When the transition state of the gas-phase ligand exchange Ru(C2H5)Cp(CO)2 + BCl3 → RuCpCl(CO)2 + BCl2CH2CH3 (singlet PES) is calculated with ωB97X-D3(BJ), the B-C distance (forming bond) is 1.60 Å and the B-C Mayer bond order (forming bond) is 1.03.